DFT results

We ran HSE06 ΔSCF on r2SCAN+rVV10 geometries on an F atom (in C2F3O2; bonded to C, and to Al of the surface) of reacted CF3COOH (split into C2F3O2 (on Al) and H (on O)) on bare α-Al2O3(0001) (coverage 0.73 per nm²) (remark: its lab check passed, but had no case like this; other products may be lower) and found that its F 1s XPS peak position on a binding-energy scale zeroed at the adsorbate-free surface's vacuum level and calibrated with one measured line is 693.67 eV.
We ran PBEsol ΔSCF on r2SCAN+rVV10 geometries on an F atom (in F4HOW; bonded to W; one of 4 alike) of the adsorbed product of the step O-WF5* + H2O → O-WF4(OH)* + HF (earlier: WF6 binds at O-H and loses F as HF) on α-cristobalite SiO2(101) with 4.9 Q³ silanols/nm² (surface coverage 0.61 nm⁻²) (remark: its lab check passed, but had no case like this; the product may have lower forms; less sure, as electrons probably drifted into a level that the hole pulls down) and found that its F 1s XPS peak position on a binding-energy scale zeroed at the adsorbate-free surface's vacuum level and calibrated with one measured line is 691.26 eV.
When an F atom (bonded to W, and to Hf of the surface; one of 2 alike) of intact adsorbed WF6 on bare (-111) surface of monoclinic HfO2 (surface coverage 0.76 nm⁻²) is calculated with PBEsol ΔSCF on r2SCAN+rVV10 geometries (remark: its lab check passed, but had no case like this; at best metastable, as a reacted form is lower), the F 1s XPS peak position on a binding-energy scale zeroed at the adsorbate-free surface's vacuum level and calibrated with one measured line is 690.22 eV.